Simulation summary

compound; symmetry; case; theory; remark; bulk elastic modulus [GPa]; experimental value
SnV2Sb; Pmmm, No. 47; (1,1) superlattice; SevenNet-l3i5 (machine-learned potential); -; 118; -
Nb2NiPt; Pmm2; 1 + 1 superlattice; PET-OMat-S (machine-learned potential); -; 205; -
TiNbAl2; P4/mmm; 1 + 1 superlattice; PET-OMat-S (machine-learned potential); -; 124; -
SnZrSi2O8; P2/c, No. 13; (2,2) superlattice; MACE-MPA-0+D3(BJ) (machine-learned potential); -; 218; -
SrFeCoP2; I-4m2; -; MACE-MPA-0 (machine-learned potential); -; 92; -
PbCsAs; R3m, No. 160; -; PET-OMAD-S (machine-learned potential); -; 23; -
HfTaCr4; F-43m; -; MACE-MPA-0 (machine-learned potential); -; 204; -
Al2Ni2Ti; R3m, No. 160; -; MACE-MPA-0 (machine-learned potential); -; 119; -
Ga2Pt4VZr; P-6m2, No. 187; (1,1) superlattice; DFT (PBEsol); -; 206; -
Cd4AuRh; P4/mmm, No. 123; -; PET-MAD-S 1.6 (machine-learned potential); -; 73; -
Y2ScGaC; P4/mmm; -; PET-OMAD-S (machine-learned potential); -; 85; -
NaLaNiCuAs2; P-6m2; 2 + 2 superlattice; DFT (r2SCAN); -; 56; -
SnGaHf4; P4/mcc, No. 124; (1,1) superlattice; PET-MAD-S 1.6 (machine-learned potential); -; 106; -
Ag3Ti; Pmmn, No. 59; -; EAM (force field); -; 110; -
PtPdYb2Sb2; P-4m2, No. 115; (1,1) superlattice; SevenNet-l3i5 (machine-learned potential); -; 75; -
PtPdMo; Cmme, No. 67; (2,2) superlattice; SevenNet-l3i5 (machine-learned potential); -; 193; -
CoMnW4Ti2; P-4m2, No. 115; (1,1) superlattice; MACE-MPA-0 (machine-learned potential); -; 230; -
Sc2SeSF2; P4mm, No. 99; (1,1) superlattice; PET-MAD-S 1.6 (machine-learned potential); -; 108; -
CoRhMo2; I4/mmm, No. 139; -; PET-OMat-S (machine-learned potential); -; 243; -
Co2Mn2TiZr; P-4m2, No. 115; (2,2) superlattice; DFT (PBEsol); -; 194; -
La2NiCuAs2; P-6m2; -; DFT (PBEsol); -; 100; -
Ga4Co6FeMn; Cmmm, No. 65; (1,1) superlattice; PET-OMat-S (machine-learned potential); -; 167; -
Ni3PtFeMn; Pmmm, No. 47; (1,1) superlattice; PET-OMat-S (machine-learned potential); -; 174; -
CrMnWReTa4; Pm, No. 6; (2,2) superlattice; PET-OMat-S (machine-learned potential); -; 240; -
NiAu2Zn; P4/mmm; -; PET-OMat-S (machine-learned potential); -; 141; -
In2SbAs; P4/mmm; 3 + 3 superlattice; DFT (PBEsol); -; 63; -
Cu4Pt3Pd3; P2/c, No. 13; (2,2) superlattice; MACE-MPA-0 (machine-learned potential); -; 173; -
Ir6FeCr; Pmma, No. 51; (2,2) superlattice; SevenNet-0 (machine-learned potential); not the ground state; 316; -
IrRuFe6; P-3m1, No. 164; (2,2) superlattice; SevenNet-0 (machine-learned potential); -; 146; -
Cu6PtNi; I4mm, No. 107; (1,1) superlattice; PET-OMat-S (machine-learned potential); -; 164; -
AuAg; Pmma, No. 51; (1,1) superlattice; DFT (LDA); -; 154; -
CaO; -; -; DFT (r2SCAN); -; 117; bulk modulus = 105.9 GPa (rocksalt)